First-principles data

formula  space group  case  theory  surface energy σ [J/m²]
orthorhombic Sc2ZrO  Cmmm  (110) facet, terminated by half a plane of Zr, with Sc beneath  r2SCAN  1.6
ScHf3S6  C2/m  (10-1) surface, ending in ScHf3S6 over ScHf3S6  r2SCAN  0.6
D019 MoCo3  P63/mmc  (0001) surface, ending in MoCo3 over MoCo3  r2SCAN  2.7
triclinic C8H16Mn3N6O16  P-1  (110) facet, terminated by half a plane of H, with half a plane of H and OH beneath  r²SCAN+U+rVV10  0.2
hexagonal Sc3Ru3GeP2  P-62m  (10-10) facet, Sc-terminated, with P beneath  r2SCAN  2.2
B2 HoHg  -  (100) facet, terminated by half a plane of Hg, with Ho beneath  r2SCAN  1.4
tetragonal Th2Pd2In  P4/mbm  (201) facet, Pd-terminated, with Th beneath  r2SCAN  1.2
monoclinic KZn(BH4)Cl2  P21/m  (10-1) facet, Cl-terminated, with H and ZnBH2 beneath  r2SCAN  0.1